Calculated properties

Compound	Case	Functional	Shortest bond from adsorbate H to surface P [Å]
H adatom on clean InP(110)	coverage of 0.68 nm⁻²	r²SCAN+rVV10	1.42